DFT results

1. amorphous HfO2 with 6.7 OH per nm², reaction O-H* + GaMe3 → O-GaMe2* + CH4 (GaMe3 = trimethylgallium) at a full inhibitor layer of butanethiol (bound by BuSH + OH* → C4H9S* + H2O; 3.3 per nm²), less one molecule per cell,, 1.19 nm² cell, gas at 10 Pa: transition-state theory on r2SCAN+rVV10 (remark: not checked against measurements; one patch of a glass that a learned potential made; with estimated vibrations) Arrhenius Ea of the reaction from the adsorbed state at 250 °C 0.87 eV, base-10 logarithm of the Arrhenius A factor for reaction from the adsorbed precursor state in s⁻¹ at 250 °C 13.2, log10 of the first-order rate constant for reaction of the adsorbed species, in s⁻¹, at 250 °C 4.8, decadic logarithm of the reverse reaction rate constant, k in s⁻¹, at 250 °C 2.7, Ea,des of the gaseous product at 250 °C (Arrhenius) 0.04 eV, log10 of the pre-exponential factor for product desorption in s⁻¹ at 250 °C 12.6
2. bare TiN(100), reaction [C4H3S]* + Mo(CO)6 → [C4H3S]Mo(CO)5* + CO at a full inhibitor layer of thiophene (bound by thiophene → C4H3S* + ½ H2; 3.9 per nm²), less one molecule per cell,, 1.78 nm² cell, gas at 10 Pa: transition-state theory on rev-vdW-DF2//r2SCAN+rVV10 (remark: not checked against measurements; from a constrained structure, not a true saddle; with estimated vibrations) Arrhenius Ea of the reaction from the adsorbed state at 250 °C 1.91 eV, log10 of the first-order rate constant for reaction of the adsorbed species, in s⁻¹, at 250 °C -5.3, log10 of the reaction probability per surface collision at 250 °C -16.8
3. methylated amorphous SiO2 (a model of SiOCH), with 2.8 Si-CH3 and 1.4 OH per nm², carrying the product of O-H* + MoCp2H2 → O-MoH2(C5H5)* + CpH, reaction MoH2(C5H5)* + H2 → MoH3* + CpH, 1.45 nm² cell, gas at 10 Pa: transition-state theory on HSE06-D3(BJ)//r2SCAN+rVV10 (remark: not checked against measurements; a higher saddle may lie on the way; an unconfirmed saddle; one patch of a glass that a learned potential made; the slab may have a lower form) Arrhenius Ea of the reaction from the adsorbed state at 250 °C 0.84 eV, log10 of the first-order rate constant for reaction of the adsorbed species, in s⁻¹, at 250 °C 4.5, log10 of the reaction probability per surface collision at 250 °C -24.5